First-principles data

At the GGA-PBE level, an isolated sheet of ordered W₀.₅Mo₀.₅S₁.₇₅Se₀.₂₅ (isotropic in-plane strain of +2%) (remark: doubtful) shows an ionization potential of 5.5 eV.